DFT results

| crystal | system | method | remark | initial-state Zn 1s core-level shift (CLS) from the mean Zn binding energy in the defect-free film [eV] | initial-state chemical shift of the Zn 1s XPS binding energy from the same atom's defect-free value [eV] |
|---|---|---|---|---|---|
| low-density a-InGaZnO4 (ρ = 4.75 g/cm³) | Zn atom (bonded to 4 O; 2.93 Å from the defect) at interstitial H (charge -1; as H on metal; nearest metals Zn at 1.7 Å, In at 1.8 Å, Zn at 2.9 Å, In at 3.2 Å and Ga at 3.3 Å) | r2SCAN | not checked against measurements; a learned potential made the glass; usually not the lowest form at this charge; without the cell's charged background, about 0.2 eV higher per unit of positive charge; with the core hole its sign may differ | 0.27 | 0.06 |